Computed values

1. TiCoNi2Ge2 (P4mm), on the lattice of TiPdNi2Ge2: PBEsol+DMFT maximum PM-phase persistent d-shell moment 0.937 μ_B, largest instantaneous d-shell moment m_inst 1.638 μ_B, quasiparticle mass enhancement factor m*/mb 1.816
2. Hf2Mn3Fe (R-3m), +0.75% biaxial strain in the (10-10) plane: PBEsol spin polarization near EF 6.84 %, maximum local spin moment 1.529 μ_B, elastic strain energy 1.430 meV atom⁻¹, avg. in-plane stress (+ = tension) 2.231 GPa
3. Ni3Pt4Cu (P4/mmm, No. 123), uniaxial [001] strain of +1%: LDA elastic strain energy 0.558 meV atom⁻¹, stress along the uniaxial loading direction (positive for tension) 1.561 GPa
4. IrSbTe (P2_1/c, No. 14): PBEsol mean atomic volume 23 Å^3/atom
5. ScHfPt4Si2 (Amm2, No. 38): HSE06 calculated band-gap energy 0.0 eV
6. palmierite-type Ba3Nb2O8, +1% (0001) biaxial strain: HSE06 calculated band-gap energy 6.1 eV
7. Na3AuTe2 (I4_132, No. 214), uniaxial [111] strain of +2.4%: MACE-MPA-0 (machine-learned potential) elastic strain energy 1.504 meV atom⁻¹, stress along the uniaxial loading direction (positive for tension) 0.626 GPa
8. C6H2B2Cl2Te4 (P-1, No. 2), P = 2 GPa: GW (G0W0@PBEsol) calculated minimum direct energy gap 3.112 eV